{"formula": "Li2BaMg2Ga2", "sg": "R-3m, #166", "xc": "DFT-HSE06", "density of states within about 0.2 eV of the Fermi energy [states/eV per atom]": 0.480, "isotropic shear modulus μ (Hill approximation) [GPa]": 18.99, "E_VRH [GPa]": 47.13, "elastic constant C11 [GPa]": 59.37, "elastic constant C12 [GPa]": 16.89, "elastic constant C13 [GPa]": 13.86}
{"formula": "VRuPtAu", "sg": "Pmmm, #47", "xc": "rev-vdW-DF2", "density of states within about 0.2 eV of the Fermi energy [states/eV per atom]": 1.011, "average band velocity magnitude at EF [10⁵ m/s]": 2.690, "spin polarization near EF [%]": 47.57, "maximum local spin moment [Bohr magnetons]": 0.847}
{"formula": "TaSc2Ru3", "sg": "P4/mmm, #123", "case": "lattice fixed to that of TaTi2Ru3", "xc": "SCAN", "density of states within about 0.2 eV of the Fermi energy [states/eV per atom]": 0.262}
{"formula": "NbNi2", "sg": "Immm, #71", "xc": "r2SCAN+rVV10", "density of states within about 0.2 eV of the Fermi energy [states/eV per atom]": 0.688, "average band velocity magnitude at EF [10⁵ m/s]": 3.869}
{"formula": "Ca4Mg", "sg": "I4/m, #87", "xc": "TM", "density of states within about 0.2 eV of the Fermi energy [states/eV per atom]": 1.160}
{"formula": "Ru3Al5", "sg": "I4mm", "xc": "LAK", "density of states within about 0.2 eV of the Fermi energy [states/eV per atom]": 0.319}
{"formula": "TiSnSe2Te2", "sg": "C2/m, #12", "case": "lattice fixed to that of HfSnSe2Te2", "xc": "DFT-PBEsol", "density of states within about 0.2 eV of the Fermi energy [states/eV per atom]": 0.503}
{"formula": "LaScAsTe", "sg": "R3m, #160", "xc": "HISS", "density of states within about 0.2 eV of the Fermi energy [states/eV per atom]": 0.567, "average band velocity magnitude at EF [10⁵ m/s]": 3.508}